DFT results

When a defect pair of a substitutional Ge impurity at the Ga site and a substitutional Zn impurity at the Ga site in β-Ga2O3 (space group C2/m) (charge +1, spin 1/2, on the Ga site with 4 O at a mean 1.84 Å and the Ga site with 4 O at a mean 1.84 Å, about C1 symmetry, nucleus: Ga with 4 O at 1.82 to 1.87 Å, 3.23 Å from the atom with the most spin) is calculated with HSE (remark: the sign means little, as η is near 1), the quadrupole coupling eQVzz/h of ⁶⁹Ga is 19.2 MHz and the field-gradient asymmetry η is 0.94. We ran PBEsol on HSE06 geometries on a defect pair of a substitutional As impurity at the N site and a substitutional Mg impurity at the Ga site in GaN (charge 0, spin 1/2, about C3v symmetry, nucleus: Ga with 4 N at 1.91 to 1.96 Å, 3.7 Å from the atom with the most spin, mean of 6 alike) and found that its quadrupole coupling eQVzz/h of ⁶⁹Ga is -11.2 MHz and its net spin on the atom (in its Voronoi cell) is 0.000 electrons.